Calculations on a Ti_Hf center in monoclinic HfO2 (space group P21/c) (total magnetic moment 1 μB for q = -1 and 2 μB for q = -2) with DFT-HSE06 yield a mass-weighted displacement ΔQ between the charge states (-1/-2) of 1.44 amu^½ Å and a largest displacement of an atom between the charge states (-1/-2) of 0.12 Å.

Calculations on a Bi_Si center in beta-Si3N4 (net magnetization 1 μB (q = 0), 0 μB (q = -1), metastable geometry for q = 0) with HISS (remark: it has rearranged away from the named sites; one charge is never the lowest (negative U)) yield a mass-weighted displacement ΔQ between the charge states (0/-1) of 1.14 amu^½ Å and a largest displacement of an atom between the charge states (0/-1) of 0.11 Å.

With DFT-HSE06, we obtain for Se on Si's site in diamond cubic Si (space group Fd-3m) (net spin 1 μB at charge +1 and 0 μB at charge 0) a mass-weighted displacement ΔQ between the charge states (+1/0) of 0.34 amu^½ Å and a largest displacement of an atom between the charge states (+1/0) of 0.02 Å.

With DFT-HSE06, we obtain for an As_Si center in alpha-quartz SiO2 (total magnetic moment 1 μB for q = 0 and 0 μB for q = -1) (remark: one charge is never the lowest (negative U)) a mass-weighted displacement ΔQ between the charge states (0/-1) of 3.13 amu^½ Å and a largest displacement of an atom between the charge states (0/-1) of 0.24 Å.